DFT results

At the r2SCAN meta-GGA level, CoIrH$_{6}$ (cobalt iridium hydride) (#148) (no spin) shows a density of 8.43 g/cm³ and a cohesive energy of 3.04 eV/atom.